When a Ga atom (bonded to 5 O; 3.25 Å from the defect) at an O vacancy (charge +2; the missing O was bonded to 3 Ga; nearest metals Ga at 1.6 Å, Ga at 2.2 Å, Ga at 2.6 Å, Ga at 3.3 Å and Ga at 3.4 Å) in amorphous Ga-Zn mixed oxide with a molar Ga-to-Zn ratio of 5:1 is calculated with r2SCAN (remark: not checked against measurements; a learned potential made the glass; includes a lasting rearrangement of the glass; without the cell's charged background, about 0.2 eV higher per unit of positive charge; with the core hole its sign may differ), the initial-state Ga 1s core-level shift (CLS) from the mean Ga binding energy in the defect-free film is -0.44 eV and the defect-induced initial-state shift in the Ga 1s binding energy of the same atom is -0.06 eV.
When a Ga atom (bonded to 4 O; 3.96 Å from the defect) at an O vacancy holding one H (charge +1; as H on metal; the missing O was bonded to 2 Ga and 1 Zn; nearest metals Ga at 1.7 Å, Ga at 2.2 Å, Zn at 2.7 Å, Ga at 2.9 Å and Ga at 3.5 Å) in amorphous InGaZnO_x (In/Ga/Zn molar ratio 1/4/1) is calculated with r2SCAN (remark: not checked against measurements; a learned potential made the glass; without the cell's charged background, about 0.2 eV higher per unit of positive charge; with the core hole its sign may differ), the initial-state Ga 1s core-level shift (CLS) from the mean Ga binding energy in the defect-free film is 0.21 eV and the defect-induced initial-state shift in the Ga 1s binding energy of the same atom is -0.09 eV.
When a Ga atom (neighbours O at 1.81, 1.83 and 1.88 Å; H at 1.56 Å; nearest metal Ga at 2.78 Å; 1.56 Å from the defect) at interstitial H (charge -1; as H on metal; nearest metals Ga at 1.6 Å, Ga at 2.3 Å, Ga at 2.5 Å, Ga at 2.7 Å and Ga at 3.0 Å) in amorphous In-Ga-Zn oxide (In:Ga:Zn = 2:3:1) is calculated with r2SCAN (remark: not checked against measurements; a learned potential made the glass; usually not the lowest form at this charge; without the cell's charged background, about 0.2 eV higher per unit of positive charge; with the core hole its sign may differ), the initial-state Ga 1s core-level shift (CLS) from the mean Ga binding energy in the defect-free film is -0.33 eV and the defect-induced initial-state shift in the Ga 1s binding energy of the same atom is -0.62 eV.
We ran r2SCAN on a Ga atom (bonded to 4 O; 3.65 Å from the defect) at interstitial H (charge +1; as a hydroxyl; nearest metals Ga at 2.4 Å, Zn at 2.5 Å, Zn at 2.6 Å, Ga at 2.8 Å and Ga at 3.1 Å) in amorphous Ga-Zn mixed oxide with a molar Ga-to-Zn ratio of 2:1 (remark: not checked against measurements; a learned potential made the glass; without the cell's charged background, about 0.2 eV higher per unit of positive charge; with the core hole its sign may differ) and found that its initial-state Ga 1s core-level shift (CLS) from the mean Ga binding energy in the defect-free film is 0.42 eV and its defect-induced initial-state shift in the Ga 1s binding energy of the same atom is 0.15 eV.
When a Ga atom (bonded to 4 O; to 5 O without the defect; 2.55 Å from the defect) at an O vacancy (charge 0; the missing O was bonded to 2 In and 2 Ga; nearest metals Ga at 1.5 Å, In at 1.8 Å, In at 2.2 Å, Ga at 2.5 Å and Ga at 3.7 Å) in amorphous In-Ga mixed oxide with a molar In-to-Ga ratio of 1:2 is calculated with r2SCAN (remark: not checked against measurements; a learned potential made the glass; with the core hole its sign may differ), the initial-state Ga 1s core-level shift (CLS) from the mean Ga binding energy in the defect-free film is 0.35 eV and the defect-induced initial-state shift in the Ga 1s binding energy of the same atom is 0.17 eV.
When a Ga atom (bonded to 4 O; 2.92 Å from the defect) at an O vacancy holding one H (charge -1; as H on metal; the missing O was bonded to 3 Ga; nearest metals Ga at 1.8 Å, Ga at 1.8 Å, Ga at 2.0 Å, Ga at 3.3 Å and Ga at 3.6 Å) in amorphous In-Ga mixed oxide with a molar In-to-Ga ratio of 1:5 is calculated with r2SCAN (remark: not checked against measurements; a learned potential made the glass; metals trap two of the electrons, and in HSE06 such forms are almost never as stable as charge +1; without the cell's charged background, about 0.2 eV higher per unit of positive charge; with the core hole its sign may differ), the initial-state Ga 1s core-level shift (CLS) from the mean Ga binding energy in the defect-free film is -0.15 eV and the defect-induced initial-state shift in the Ga 1s binding energy of the same atom is -0.11 eV.
We ran r2SCAN on a Ga atom (bonded to 6 O; 3.91 Å from the defect) at an O vacancy (charge 0; the missing O was bonded to 1 In, 2 Ga and 1 Zn; nearest metals Ga at 1.8 Å, In at 1.8 Å, Zn at 2.5 Å, Ga at 2.5 Å and Ga at 3.5 Å) in amorphous InGaZnO_x (In/Ga/Zn molar ratio 3/2/1) (remark: not checked against measurements; a learned potential made the glass; with the core hole its sign may differ) and found that its initial-state Ga 1s core-level shift (CLS) from the mean Ga binding energy in the defect-free film is -0.12 eV and its defect-induced initial-state shift in the Ga 1s binding energy of the same atom is 0.01 eV.
We ran r2SCAN on a Ga atom (bonded to 4 O; 3.95 Å from the defect) at an O vacancy holding one H (charge +1; as H on metal; the missing O was bonded to 3 Ga; nearest metals Ga at 1.7 Å, Ga at 1.9 Å, Ga at 2.8 Å, Ga at 2.9 Å and Ga at 3.2 Å) in amorphous Ga2O3 (remark: not checked against measurements; a learned potential made the glass; without the cell's charged background, about 0.2 eV higher per unit of positive charge; with the core hole its sign may differ) and found that its initial-state Ga 1s core-level shift (CLS) from the mean Ga binding energy in the defect-free film is 0.29 eV and its defect-induced initial-state shift in the Ga 1s binding energy of the same atom is 0.15 eV.
When a Ga atom (bonded to 4 O; 3.95 Å from the defect) at an O vacancy with one H 2.7 Å away (charge -1; as H on metal; the missing O was bonded to 1 In and 2 Zn; the metals nearest to the vacant site are Zn at 1.2 Å, Zn at 1.8 Å, In at 2.3 Å, Ga at 2.9 Å and Ga at 2.9 Å) in glassy InGaZnO4 is calculated with r2SCAN (remark: not checked against measurements; a learned potential made the glass; metals trap two of the electrons, and in HSE06 such forms are almost never as stable as charge +1; without the cell's charged background, about 0.2 eV higher per unit of positive charge; with the core hole its sign may differ), the initial-state Ga 1s core-level shift (CLS) from the mean Ga binding energy in the defect-free film is 0.46 eV and the defect-induced initial-state shift in the Ga 1s binding energy of the same atom is 0.07 eV.